According to r2SCAN, Co2VIn (Fm-3m) has a density of 8.85 g/cm³, an energy above competing phases of 72 meV/atom, a cohesive energy of 4.14 eV/atom and a states at Fermi level of 0.30 per eV per atom.